DFT results

CaBaSi [Pnma, No. 62], (001) facet, terminated by Ba over Si, from the bulk band edges / r2SCAN / electron affinity 1.7 eV
bixbyite In2O3 [Ia-3], Hf on In's site next to W on In's site / HSE06 / total magnetic moment in charge state +3 1 Bohr magnetons
Ga2ZnO4 [Imma, No. 74], missing Ga atom (v_Ga), 4e site (0, 0.25, 0.63) / r2SCAN with HSE06 band edges / ε(3-/2-) − E_v 1.95 eV / E_c − ε(3-/2-) 1.41 eV
Bi2Ga4O9 [Pbam], (100) surface, ending in Bi over GaO / r2SCAN / occupied surface-state energy referenced to the valence band top 0.59 eV / scalar surface stress ½ Tr f (positive if tensile) -0.3 N/m
CuCrO2 [P63/mmc], (10-11) surface, ending in half a plane of Cr over O / r2SCAN+U / surface energy γ 1.6 J m⁻²
Na3Cd2AsO6 [C2/m] / r2SCAN with HSE06 band edges / p-type pinning energy E_pin(p) − E_VBM 0.62 eV / n-type doping limit (E_CBM − E_F) -0.01 eV
PtS2 [R-3m, No. 166], (0001) facet, terminated by S over Pt, from the bulk band edges / r2SCAN+rVV10 / IP 6.4 eV
ordered Hg0.8Cd0.2Te [P3m1, No. 156], neutral missing Hg atom (v_Hg), 1b site (1/3, 2/3, 0.7), Hg-rich conditions / r2SCAN+rVV10 / energy of formation 1.3 eV